[LDA] Al₄Co₅Ge (space group P4/mmm), -0.5% strain applied along the [001] axis: total magnetic moment per atom = 0.07 μ_B/atom
[SevenNet-l3i5 (machine-learned potential)] C₂InNb₄Te (space group P6̄m2): elastic stiffness coefficient c44 = 44.76 GPa, Poisson's ratio (Hill) = 0.336, longitudinal wave speed c_L in a polycrystal = 5.015 km s⁻¹, v_t (polycrystal) = 2.494 km s⁻¹, Debye temperature derived from elastic moduli = 327.5 K
[revTPSS] Al₆Co₄MoW (space group I4/mmm), lattice parameters set to Ti₆MoWCo₄ values: total magnetic moment per atom = 0.19 μ_B/atom
[PBEsol] InZr₄ (space group I4/m): atomic volume = 21.9 Å³ per atom
[HSE12s+SOC] NiTe (space group R3̄m), +1% strain applied along the [11̄00] axis: calculated E_g = 0.00 eV
[PBEsol] Al₃As₂AuSe₂ (space group P4̄m2): m_h* (harmonic average over directions) = 0.198 m0
[r2SCAN] wurtzite SZn (space group P6₃mc), +2% (101̄0) biaxial strain: c-axis length = 6.370 Å, density = 4.037 g/cm³, mean nearest-neighbour distance = 2.342 Å, minimum distance from Zn to its nearest neighbors = 2.342 Å, longest Zn–neighbour distance in the first coordination sphere = 2.367 Å, strain perpendicular to the (101̄0) plane = -1.566 %; vs experiment: unstrained SZn (wurtzite 2H, P63mc): density = 4.09 g/cm³ (X-ray density); unstrained SZn (wurtzite, P63mc): a = 3.814, c = 6.257 Å
[r2SCAN] BaAs2Sb (space group C2/m) (remark: without LO-TO splitting): highest-frequency Γ mode without LO–TO splitting = 235 cm-1
[PET-OMat-S (machine-learned potential)] As₂GaIn₅Sb₄ (space group P3m1): G_Hill = 19.08 GPa, Young's modulus E in the Hill approximation = 49.35 GPa, elastic stiffness coefficient c11 = 67.68 GPa, elastic stiffness coefficient c12 = 29.05 GPa, elastic stiffness coefficient c13 = 20.83 GPa, elastic stiffness coefficient c33 = 81.01 GPa
[r2SCAN] AuInNiPd (space group Pmmm): electronic DOS in a window of about ±0.2 eV centered on the Fermi energy = 0.262 states/eV per atom
[MS-B86bl] Sr2PtZnN (space group P4/mmm): electronic DOS in a window of about ±0.4 eV centered on the Fermi energy = 0.601 states/eV per atom
[r2SCAN] AsPdRu (space group F4̄3m): lowest Γ-point phonon frequency excluding acoustic modes (imaginary reported as negative) = 206.7 cm-1